Compound, Symmetry, System, measured, Theory, Remark, Formation energy [eV per atom]
MoSeS, P-6m2, -, -, optB86b-vdW, doubtful: it includes the strain energy of another functional's geometry, -0.86
GeSe, F-43m, -, GeSe (Pnma): formation enthalpy = -50.3 kJ/mol (298.15 K), PBE, doubtful: it includes the strain energy of another functional's geometry, 0.01
h-MgO, P63/mmc, started as wurtzite, "MgO (periclase, Fm-3m): formation enthalpy = -601.24 kJ/mol (298.15 K)", PBEsol, -, -2.70
YInAlN3, P3m1, -, -, PBE, -, -0.70